compound, symmetry, case, method, remark, result
YLu3Ag2O4, Amm2, -, r²SCAN, -, formation energy -2.6 eV/atom
ZnHfO3, R-3, -, HSE06+BSE, -, refractive index at 589 nm with excitons 2.163
YGaTe3, Cmc21, -, r2SCAN+D3(BJ), without LO-TO splitting, highest zone-center phonon 224 cm-1
Ta3S2, I4/mmm, constrained to the V3S2 lattice, rVV10, -, density of states within about 0.2 eV of the Fermi level 0.553 states/eV per atom
ordered W0.75Mo0.25Se2, P-6m2, under biaxial strain of -2.4% in the (0001) plane, GFN1-xTB (tight binding), doubtful: it relaxed to a cell whose proportions differ from the given one's by over 8%; without LO-TO splitting, highest zone-center phonon 318 cm-1
Sc4As3Se, Pm-3m, -, BEEF-vdW, -, density of states within about 0.2 eV of the Fermi level 0.249 states/eV per atom; shear modulus (Hill average) 55.01 GPa; Young's modulus (Hill average) 134.8 GPa; elastic constant C11 187.2 GPa; elastic constant C12 29.12 GPa; elastic constant C44 43.00 GPa
ordered Sc2Se0.5S2.5, Pm, -, GGA-PBEsol, -, longitudinal speed of sound in a polycrystal 4.977 km/s; transverse speed of sound in a polycrystal 2.837 km/s; elastic Debye temperature 336.7 K
Cu2CdGeSSe3, Cm, -, GGA-PBEsol, -, bulk modulus 69 GPa
CaMgPO4F, C2/c, -, SevenNet-0+D3(BJ) (machine-learned potential), -, formation energy -3.1 eV/atom
Ti2Mo2S5Te3, P3m1, +0.75% uniaxial deformation along [1-100], rVV10, -, lowest optical phonon at the zone centre (negative if imaginary) 13.90 cm⁻¹
tantalum phosphide (TaP), I41md, under biaxial strain of +1.6% in the (001) plane, MACE-MPA-0 (machine-learned potential), -, lowest optical phonon at the zone centre (negative if imaginary) 92.97 cm⁻¹
FrKF2, R-3m, -, GGA-PBEsol, -, calculated smallest direct gap 5.185 eV